1. NbScCN (space group P-6m2), 2/2 SL: r2SCAN meta-GGA formation enthalpy -1.27 eV per atom
2. TiIr5 (space group Cmmm): vdW-DF (remark: doubtful: it includes the strain energy of another functional's geometry) formation enthalpy -0.43 eV per atom
3. GaAlB2N3Sb (space group R3m), 2/2 SL: r²SCAN+rVV10 formation enthalpy -0.50 eV per atom
4. TaSi (space group Pnma): DFT (PBEsol) formation enthalpy -0.47 eV per atom
5. Hf2IrPdSi2 (space group Pmc21), 1 + 1 superlattice: DFT (PBEsol) formation enthalpy -1.06 eV per atom
6. SnGaLa6Mg4 (space group Cmmm), 2/2 SL: SevenNet-l3i5 (machine-learned potential) formation enthalpy -0.34 eV per atom
7. Pt3Mo (space group Pm-3m): SevenNet-l3i5 (machine-learned potential) formation enthalpy -0.17 eV per atom
8. Hf6CN (space group P312): r²SCAN+rVV10 (remark: doubtful: it includes the strain energy of another functional's geometry) formation enthalpy -0.83 eV per atom
9. AgNb5 (space group Cmmm): r2SCAN meta-GGA formation enthalpy 0.12 eV per atom
10. PdCoHf2 (space group Amm2): RPA@r²SCAN formation enthalpy -0.47 eV per atom
11. FeLa2Ba (space group R3m): r²SCAN+rVV10 formation enthalpy 0.37 eV per atom
12. SrNiCuAu (space group Pm), 1 + 1 superlattice: vdW-DF (remark: doubtful: it includes the strain energy of another functional's geometry) formation enthalpy -0.24 eV per atom
13. PbNi2La (space group Pmma): r2SCAN meta-GGA formation enthalpy -0.40 eV per atom
14. AgK2F5 (space group P4/mmm): DFT (PBEsol) formation enthalpy -1.95 eV per atom
15. WMoB (space group P4/mbm), 1/1 SL: r²SCAN+SOC formation enthalpy -0.30 eV per atom
16. Pt2Nb (space group Immm): BLYP formation enthalpy -0.71 eV per atom
17. Pt3PdCoNiSi3Ge3 (space group Pm), 1 + 1 superlattice: DFT (PBEsol) formation enthalpy -0.46 eV per atom
18. Co3PtZr2Si2Ge2 (space group Pmm2), 1/1 SL: MS0 (remark: doubtful: it includes the strain energy of another functional's geometry) formation enthalpy -0.70 eV per atom
19. wurtzite-derived Mg2PN3: PBEsol+D3(BJ) (remark: doubtful: it includes the strain energy of another functional's geometry) formation enthalpy -1.11 eV per atom
20. VRu2Zn (space group P4/mmm): DFT (PBEsol) formation enthalpy -0.22 eV per atom
21. BaPdAgBi2 (space group P4/nmm): PET-MAD-S 1.6 (machine-learned potential) formation enthalpy -0.62 eV per atom
22. AgPtCu2 (space group P2/m), 1 + 1 superlattice: rSCAN (remark: doubtful: it includes the strain energy of another functional's geometry) formation enthalpy -0.01 eV per atom
23. ordered Ta0.5Nb0.5N (space group Pmm2), 2/2 SL: r2SCAN meta-GGA formation enthalpy -1.38 eV per atom
24. In2BPBi2 (space group I-4m2): r²SCAN+D4 (remark: doubtful: it includes the strain energy of another functional's geometry) formation enthalpy 0.27 eV per atom